Simulation summary

According to GGA-PBEsol, the (11-20) facet of trigonal NaLiCuF6 (P312) (slab thickness = 10.1 Å) (remark: doubtful: this method may have relaxed the cell to another structure than the given one) has a work function Φ of 8.45 eV.

According to r²SCAN, the (0001) facet of hexagonal plutonium(III) chloride (P63/m) (slab thickness = 4.2 Å) (remark: doubtful) has a work function Φ of 5.53 eV.